Relaxed structures from a DFT study of interstitial C near the interface of Al2O3 on 4H-SiC(0001)

They can include metastable forms and reference structures, such as a clean host or a free molecule. Learned potentials proposed many of the starting structures, and made any amorphous part.

A periodic cell (Al100C151H8O162Si150), relaxed in HSE06:
571
Lattice="10.6706 11.0892 0 -11.5242 11.0892 0 0.2194 0.2714 24.2736" pbc="T T T"
C -3.359 11.877 0.13
C 7.741 11.878 0.126
C -0.781 3.075 0.231
C -3.793 3.738 0.219
C -4.622 6.647 0.234
C 0.424 8.199 0.211
C -5.523 9.619 0.192
C 5.576 9.62 0.183
C -1.209 14.164 0.226
C -4.219 14.828 0.218
C -7.251 15.519 0.183
C 3.846 15.519 0.182
C -5.049 17.738 0.229
C 0.001 19.291 0.211
C 0.047 0.084 0.294
C -7.677 7.509 0.285
C 3.42 7.509 0.276
C -2.432 8.902 0.262
C -8.52 10.472 0.28
C 2.577 10.471 0.268
C -0.382 11.17 0.288
C -6.359 12.6 0.324
C 4.738 12.6 0.319
C -2.855 19.994 0.256
C 2.205 2.329 0.376
C 1.282 5.228 0.371
C -1.646 5.971 0.433
C 1.777 13.418 0.371
C 0.854 16.318 0.37
C -2.073 17.061 0.43
Si -2.499 2.513 0.797
Si -6.368 6.183 0.775
Si 4.73 6.184 0.77
Si -4.214 8.393 0.801
Si 6.885 8.394 0.793
Si -5.049 11.347 0.812
Si 6.049 11.347 0.806
Si -2.927 13.602 0.796
Si 5.172 14.352 0.849
Si 0.451 1.833 0.889
Si -3.374 5.441 0.908
Si 1.694 7.008 0.868
Si -7.187 9.203 0.912
Si 3.911 9.203 0.902
Si -10.233 9.892 0.889
Si 0.864 9.891 0.882
Si -2.107 10.673 0.859
Si 8.992 10.674 0.859
Si 0.022 12.921 0.883
Si -5.925 14.352 0.851
Si -3.802 16.531 0.907
Si 1.267 18.097 0.871
Si 2.627 4.048 1.005
Si -1.193 7.692 0.995
Si -8.043 12.155 0.991
Si 3.054 12.153 0.982
Si 2.199 15.137 1.001
Si -1.619 18.783 0.991
Si -0.398 4.734 1.061
Si -0.827 15.823 1.056
C -2.501 2.519 2.727
C -6.366 6.222 2.709
C 4.731 6.221 2.706
C -4.196 8.434 2.717
C 6.903 8.435 2.712
C -5.061 11.382 2.729
C 6.039 11.383 2.723
C -2.93 13.607 2.726
C 0.488 1.801 2.782
C -3.369 5.467 2.792
C 1.746 6.964 2.775
C -1.22 7.702 2.848
C -7.213 9.202 2.783
C 3.886 9.202 2.775
C -10.187 9.922 2.778
C 0.91 9.921 2.774
C -2.08 10.664 2.756
C 9.019 10.665 2.756
C -8.056 12.145 2.833
C 3.041 12.144 2.825
C 0.059 12.889 2.776
C -5.926 14.356 2.755
C 5.173 14.356 2.751
C 2.185 15.112 2.845
C -3.797 16.556 2.791
C 1.318 18.054 2.775
C -1.647 18.792 2.844
C 2.613 4.022 2.851
C -0.382 4.739 2.89
C -0.812 15.827 2.885
Si -1.231 1.3 3.393
Si -2.104 4.232 3.434
Si -5.082 4.994 3.388
Si 3.044 5.757 3.416
Si -2.942 7.201 3.408
Si -5.916 7.945 3.36
Si 5.184 7.944 3.353
Si -8.915 8.688 3.412
Si 2.184 8.688 3.408
Si -0.801 9.438 3.416
Si -3.786 10.159 3.377
Si 7.314 10.159 3.374
Si -6.757 10.908 3.416
Si 4.342 10.908 3.407
Si -9.772 11.644 3.42
Si 1.325 11.643 3.413
Si -1.66 12.389 3.392
Si -4.637 13.114 3.366
Si 6.463 13.115 3.362
Si -7.615 13.876 3.438
Si 3.483 13.878 3.428
Si -2.533 15.32 3.432
Si -5.511 16.083 3.389
Si 2.616 16.846 3.413
Si -3.367 18.289 3.405
Si -1.228 20.527 3.417
Si 0.908 3.509 3.464
Si 0.059 6.476 3.463
Si 0.48 14.598 3.456
Si -0.37 17.565 3.459
C -1.225 1.303 5.292
C 0.913 3.512 5.339
C -2.088 4.248 5.318
C -5.074 5 5.285
C 3.047 5.743 5.308
C 0.061 6.475 5.338
C -2.939 7.212 5.297
C 5.182 7.946 5.261
C -5.919 7.95 5.269
C -8.909 8.687 5.302
C 2.192 8.688 5.301
C -0.798 9.44 5.303
C -3.788 10.163 5.275
C 7.313 10.163 5.272
C -6.77 10.908 5.301
C 4.331 10.908 5.291
C -9.764 11.645 5.307
C 1.334 11.645 5.3
C -1.655 12.391 5.29
C -4.643 13.12 5.274
C 6.459 13.123 5.268
C -7.622 13.868 5.319
C 3.479 13.873 5.306
C 0.487 14.601 5.328
C -2.518 15.333 5.317
C -5.504 16.087 5.288
C 2.619 16.833 5.304
C -0.368 17.562 5.332
C -3.364 18.298 5.295
C -1.223 20.528 5.302
Si 0.482 1.785 5.935
Si 2.623 4.015 5.94
Si -0.376 4.747 5.947
Si -3.365 5.489 5.923
Si -6.345 6.233 5.918
Si 4.753 6.233 5.924
Si 1.771 6.966 5.943
Si -1.233 7.713 5.924
Si -4.218 8.444 5.915
Si 6.883 8.442 5.91
Si -7.198 9.18 5.918
Si 3.909 9.178 5.908
Si -10.186 9.919 5.929
Si 0.911 9.918 5.924
Si -2.088 10.666 5.911
Si 9.015 10.666 5.913
Si -5.063 11.396 5.913
Si 6.038 11.398 5.902
Si -8.053 12.138 5.925
Si 3.048 12.145 5.906
Si 0.055 12.877 5.925
Si -2.946 13.612 5.924
Si 8.156 13.615 5.922
Si -5.91 14.362 5.92
Si 5.19 14.364 5.911
Si 2.196 15.105 5.93
Si -0.803 15.834 5.938
Si -3.795 16.576 5.921
Si 1.339 18.055 5.941
Si -1.655 18.8 5.922
C 0.49 1.785 7.816
C 2.624 4.012 7.825
C -0.373 4.751 7.83
C -3.352 5.499 7.805
C 4.755 6.236 7.816
C 1.775 6.956 7.827
C -1.233 7.717 7.8
C -4.218 8.448 7.802
C 6.884 8.445 7.796
C -7.203 9.182 7.811
C 3.914 9.181 7.798
C 0.918 9.912 7.812
C -2.09 10.669 7.794
C 9.017 10.669 7.796
C -5.071 11.395 7.799
C 6.034 11.401 7.783
C -8.052 12.14 7.806
C 3.052 12.155 7.781
C 0.06 12.882 7.803
C -2.95 13.614 7.811
C 8.157 13.62 7.809
C -5.907 14.368 7.808
C 5.197 14.372 7.798
C 2.198 15.102 7.813
C -0.8 15.836 7.816
C -3.783 16.584 7.802
C 4.328 17.323 7.805
C 1.339 18.046 7.822
C -1.651 18.804 7.797
C 0.49 21.001 7.811
Si -0.802 3.015 8.431
Si -4.633 6.721 8.443
Si 0.475 8.166 8.431
Si -2.514 8.946 8.441
Si 8.589 8.941 8.428
Si -5.498 9.672 8.45
Si 5.622 9.682 8.443
Si -8.48 10.421 8.448
Si 2.647 10.432 8.399
Si -0.379 11.156 8.404
Si -3.378 11.888 8.443
Si 7.728 11.891 8.427
Si -6.341 12.639 8.423
Si 4.765 12.643 8.408
Si -9.322 13.373 8.444
Si 1.774 13.376 8.432
Si -1.24 14.105 8.423
Si 6.898 14.879 8.45
Si -7.189 15.597 8.442
Si 3.91 15.596 8.43
Si -2.078 17.086 8.437
Si 3.044 18.547 8.447
Si 0.055 19.274 8.444
Si -0.791 22.23 8.429
Si 1.339 5.233 8.465
Si -1.652 6.003 8.454
Si 3.477 7.468 8.461
Si -4.205 14.876 8.455
Si 0.909 16.322 8.452
Si -5.055 17.811 8.45
C -0.809 3.003 10.306
C -1.635 6.029 10.334
C -4.63 6.719 10.319
C 0.482 8.139 10.324
C 8.591 8.949 10.303
C -2.522 8.96 10.327
C -5.513 9.665 10.348
C 5.632 9.692 10.342
C 2.671 10.454 10.276
C -0.372 11.148 10.281
C -3.397 11.88 10.347
C 7.717 11.891 10.319
C -6.34 12.653 10.295
C 4.769 12.661 10.278
C 1.78 13.383 10.342
C -1.257 14.094 10.292
C -7.189 15.594 10.337
C 3.912 15.59 10.323
C -2.061 17.103 10.306
C -5.048 17.81 10.334
C 3.033 18.54 10.341
C 0.065 19.259 10.336
C -0.783 22.216 10.31
C 1.336 5.214 10.373
C 3.472 7.479 10.371
C -8.481 10.432 10.353
C -9.314 13.376 10.35
C -4.197 14.9 10.373
C 6.913 14.903 10.366
C 0.907 16.303 10.357
Si 0.942 9.89 10.713
Si 0.486 1.772 10.891
Si 2.634 4.007 10.944
Si -0.41 4.739 10.949
Si 4.777 6.24 10.947
Si -7.217 9.171 10.947
Si 3.934 9.219 10.946
Si -2.083 10.674 10.922
Si 9.014 10.665 10.894
Si 3.081 12.179 10.936
Si 0.048 12.883 10.887
Si -2.964 13.607 10.903
Si 8.153 13.608 10.884
Si -5.896 14.368 10.92
Si 5.211 14.374 10.907
Si 2.209 15.105 10.936
Si -0.833 15.824 10.929
Si 4.343 17.321 10.93
Si -1.657 18.821 10.949
Si 0.488 20.975 10.947
Si -3.315 5.566 11.025
Si 1.774 6.923 10.988
Si -1.245 7.757 10.998
Si -4.232 8.434 10.98
Si 6.895 8.441 10.984
Si -5.12 11.388 10.975
Si 6.011 11.424 10.969
Si -8.026 12.161 10.956
Si -3.73 16.647 11.028
Si 1.332 18.016 10.96
H 0.008 12.935 12.35
H 0.512 1.726 12.365
H 4.758 6.204 12.436
H 4.319 17.292 12.42
O -0.563 4.652 12.529
C 1.245 9.76 12.514
O 9.091 10.728 12.527
O 8.049 13.524 12.546
O -0.948 15.755 12.511
O 2.782 3.995 12.626
O -4.235 8.3 12.577
O 6.934 8.304 12.581
O -7.345 9.25 12.599
O 3.94 9.41 12.566
O -1.978 10.77 12.572
O -5.359 11.412 12.598
O 5.835 11.574 12.618
O -7.886 12.246 12.635
O 3.246 12.291 12.609
O -3.09 13.546 12.569
O -5.911 14.289 12.593
O 5.211 14.302 12.58
O 2.372 15.119 12.617
O 1.414 17.965 12.621
O -1.767 18.988 12.602
O 0.466 20.763 12.59
O -3.152 5.759 12.65
O 1.853 6.796 12.654
O -1.374 7.995 12.658
O -3.516 16.811 12.657
O 0.95 10.851 13.061
Al -6.851 10.814 13.466
Al 4.304 10.91 13.507
Al 3.639 14.016 13.521
Al -3.403 18.526 13.547
Al -3.099 7.394 13.567
Al -7.501 13.989 13.55
Al -1.728 4.017 13.679
Al 6.495 13.356 13.677
Al -2.159 15.213 13.657
Al 1.59 19.563 13.665
Al -1.339 20.505 13.678
Al 1.989 8.385 13.803
Al 9.161 12.094 13.751
Al -2.015 12.183 13.809
Al -4.636 13.492 13.771
Al 2.533 5.38 13.931
Al -1.213 9.498 13.87
Al 2.126 16.49 13.936
O -0.74 2.567 14.138
O -1.203 13.729 14.154
O 10.496 11.088 14.405
O -3.365 3.712 14.556
O -8.377 10.12 14.593
O 7.566 12.087 14.607
O -3.632 12.15 14.611
O 4.677 12.973 14.603
O -6.386 13.062 14.644
O -3.783 14.891 14.586
O -2.807 19.99 14.613
O 3.918 4.382 14.732
O -2.647 8.9 14.654
O 2.758 10.033 14.671
O -0.894 11.106 14.697
O 3.516 15.462 14.724
O 2.453 18.152 14.724
O 2.842 7.033 14.768
O 0.361 8.839 14.765
O 0.06 19.844 14.771
Al -9.999 11.019 14.882
Al 0.982 10.999 14.89
O -9.49 12.732 14.908
O 1.255 4.516 14.967
O 1.517 12.699 15.013
O 0.841 15.621 14.97
O -1.752 16.333 15.049
Al 0.716 2.766 15.08
O -1.344 5.143 15.069
O -5.965 10.475 15.141
Al 0.257 13.874 15.108
O 5.169 10.495 15.178
O -3.898 17.921 15.233
O -3.492 6.752 15.259
Al -3.161 5.067 15.716
Al -3.555 16.247 15.72
Al -4.433 11.181 15.796
Al 6.709 11.191 15.804
Al 0.122 5.455 15.983
Al -0.284 16.57 15.984
Al -7.286 9.613 16.069
Al 3.824 9.593 16.083
Al 4.311 12.419 16.236
Al -6.803 12.463 16.241
Al -3.368 19.473 16.217
Al -3.04 8.34 16.28
Al -7.106 15.469 16.422
Al 4.011 15.452 16.414
Al 2.809 7.145 16.523
Al 2.413 18.24 16.481
O 0.915 6.895 16.577
Al 0.331 8.622 16.632
O -10.522 10.655 16.627
O 0.552 17.97 16.625
Al -0.053 19.695 16.6
O -0.141 2.373 16.652
O 0.564 10.61 16.662
O -0.613 13.486 16.674
O 5.802 15.436 16.748
O -6.575 8.005 16.835
O 4.517 7.98 16.828
O -8.793 8.872 16.846
O -5.326 15.461 16.767
O 2.291 8.845 16.902
O -3.782 10.007 16.931
O 7.38 10.011 16.911
O -5.15 12.47 16.908
O 5.971 12.471 16.892
O -7.642 11.115 17.027
O 3.479 11.091 17.07
O 3.623 13.832 17.122
O -7.501 13.852 17.141
O -1.446 8.449 17.154
O -1.817 19.536 17.155
O -2.23 5.034 17.327
O 3.219 5.517 17.281
O -2.647 16.164 17.318
O 2.826 16.606 17.26
Al -0.225 12 17.531
Al 0.231 0.924 17.575
O 0.337 4.695 17.646
O -0.093 15.794 17.642
O -3.843 7.42 17.74
Al -4.7 14.038 17.7
Al 6.415 14.021 17.705
O -4.24 18.537 17.713
Al -1.068 3.551 17.763
Al -1.509 14.665 17.78
Al -9.184 10.423 17.862
Al 1.914 10.43 17.868
O -3.024 13.726 18.105
O 8.097 13.693 18.096
Al -5.501 7.777 18.235
Al 5.62 7.769 18.203
Al 1.867 5.134 18.439
Al -2.486 6.438 18.368
O -9.689 12.163 18.391
O 1.385 12.176 18.367
Al 1.447 16.248 18.41
Al -2.891 17.572 18.365
O -1.471 11.244 18.548
O 0.544 9.024 18.647
O 9.657 11.208 18.555
Al -8.259 13.18 18.585
Al 2.828 13.18 18.557
O 0.151 20.145 18.631
Al -3.988 10.316 18.71
Al 7.112 10.296 18.693
O -5.562 9.471 18.922
O 5.528 9.472 18.885
Al -1.227 9.032 18.989
Al -1.63 20.159 18.981
O -0.476 2.605 19.249
O 2.363 3.53 19.219
O 1.936 14.629 19.191
O -8.4 9.973 19.349
O -0.939 13.749 19.284
O -1.309 7.21 19.421
O 2.661 9.995 19.38
Al 8.714 12.53 19.407
Al -2.39 12.563 19.411
O -5.379 14.547 19.37
O 5.721 14.54 19.365
O -1.712 18.327 19.427
O -5.76 6.449 19.535
O 5.353 6.452 19.517
O -6.938 12.267 19.494
O 4.152 12.27 19.487
O -2.92 9.297 19.63
O 8.184 9.294 19.622
O -4.175 11.904 19.573
O 6.934 11.886 19.554
O 1.682 6.412 19.691
Al -6.8 10.462 19.692
Al 4.286 10.46 19.667
O 1.269 17.512 19.683
O -2.99 5.49 19.781
Al 1.762 8.405 19.847
O -3.399 16.603 19.769
Al 1.346 19.5 19.848
Al -4.648 5.104 19.962
Al -5.055 16.201 19.951
Al 0.997 2.822 20.135
Al 0.569 13.924 20.114
Al -5.609 13.132 20.46
Al 5.471 13.13 20.461
O -7.737 8.115 20.635
O 3.367 8.113 20.607
Al -1.685 6.277 20.934
Al -2.098 17.378 20.928
O -0.9 9.684 20.976
O 1.075 12.454 21.048
O -1.324 20.78 20.966
Al -6.682 6.884 21.083
Al 4.421 6.883 21.061
O -10.012 12.447 21.06
O 0.671 4.169 21.207
O -1.923 12.232 21.212
O 9.182 12.233 21.208
O 0.263 15.263 21.206
Al 1.496 5.802 21.436
Al -2.592 9.183 21.428
Al 8.511 9.182 21.418
O 4.503 10.311 21.432
Al 1.078 16.894 21.429
O 1.361 9.064 21.535
O -6.6 10.316 21.453
Al -0.385 11.345 21.498
Al 10.721 11.34 21.506
O 0.933 20.187 21.53
O 3.417 5.465 21.613
O -7.107 13.637 21.619
O 3.986 13.639 21.616
O 2.99 16.552 21.618
O -0.091 6.832 21.736
O -2.827 7.391 21.721
O -0.501 17.932 21.732
O -3.245 18.484 21.722
O -4.667 5.137 21.797
O -4.324 13.429 21.799
O 6.768 13.421 21.793
O -5.08 16.232 21.788
O -5.377 7.868 21.867
O 5.723 7.867 21.855
O -1.86 4.687 22.024
Al 3.02 9.323 22.039
O -3.844 10.352 21.982
O 7.258 10.35 21.976
O -2.277 15.784 22.019
Al -8.082 9.326 22.058
Al -8.544 12.529 22.142
Al 2.543 12.529 22.13
Al -3.278 12.026 22.389
Al 7.822 12.024 22.385
Al -3.449 3.948 22.527
Al -0.022 8.518 22.533
Al -5.359 9.586 22.503
Al 5.74 9.585 22.491
Al -3.867 15.045 22.526
Al -0.441 19.612 22.533
Al -4.22 6.777 22.581
Al -7.583 15.149 22.627
Al 3.511 15.147 22.628
Al -4.643 17.869 22.574
Al -0.266 4.216 22.749
Al -0.684 15.304 22.741
O 2.754 10.96 23.041
O -7.566 8.056 23.149
O 3.536 8.059 23.139
O -1.75 9.136 23.139
O -8.344 10.962 23.055
O -0.045 11.43 23.149
O -2.168 20.234 23.133
O 2.607 2.815 23.195
O 1.22 5.263 23.233
O -11.143 11.44 23.156
O 2.177 13.902 23.191
O 0.794 16.357 23.232
H -6.165 12.867 23.504
H 4.933 12.867 23.5
H -1.373 6.29 23.619
H -1.803 17.379 23.616
